Formula  Symmetry  System  Method  E_surf [J m-2]
InGa3N4  Cm  (010) surface, 6.5 Å film  PBEsol  1.6